HSE06 ΔSCF on r²SCAN geometries predicts that the vacancy–Te complex (VIn–TeAs) in CuAu-type InGaAs2 (In and Ga in alternate (001) planes (the real alloy is mostly random), charge -2, atom: As with 2 Ga at 2.45 to 2.46 Å and 1 In at 2.61 Å, 2.2 Å from the defect) (remark: such values missed their lab check; one k-point can split like atoms by about 0.3 eV) has an As 3d core-level binding energy shift from the defect-free crystal of -0.95 eV.
HSE06 ΔSCF predicts that an As atom (bonded to 1 Al at 2.33 Å and 2 Ga at 2.38 to 2.41 Å; 3.8 Å from the defect's centre; 1.1 Å into the GaAs from the interface) at an As dangling bond (backed by two Ga) (charge -1; 0.5 Å into the GaAs from the interface) in a stack of As-terminated GaAs(001) capped with Al2O3 (remark: atoms' shifts narrowly missed their lab check; one small model of the interface) has an As 3d BE shift (reference: mean line position inside defect-free GaAs) of -1.03 eV.
HSE06 ΔSCF gives an As atom (bonded to 1 Ga at 2.45 Å, 1 Al at 2.66 Å and 1 In at 2.67 Å; 1.6 Å from the defect's centre; 0.7 Å into the In0.5Ga0.5As from the interface) at an As dangling bond (backed by one Al, one Ga and one In) with added F (charge -1; spin moment 1 μB; 0.3 Å into the In0.5Ga0.5As from the interface) in a stack of As-terminated In0.5Ga0.5As(001) capped with Al2O3 (remark: atoms' shifts narrowly missed their lab check; one small model of the interface; the alloy is an ordered stand-in; the mean of any spin-split line; the passivant doesn't stay bonded at the defect; the defect has rebonded away from its first site) an As 3d BE shift (reference: mean line position inside defect-free In0.5Ga0.5As) of -0.71 eV.
r²SCAN ΔSCF gives the vacancy–Te complex (VAs–TeAs) in GaAs (gallium arsenide) (charge +2, atom: As with 4 Ga at 2.40 to 2.49 Å, 4.0 Å from the defect) (remark: such values missed their lab check; one k-point can split like atoms by about 0.3 eV) an As 3d core-level binding energy shift from the defect-free crystal of 0.62 eV, an initial-state contribution to the As 3d core-level shift relative to the perfect crystal of 0.64 eV and a final-state contribution to the As 3d core-level shift relative to the perfect crystal of -0.02 eV.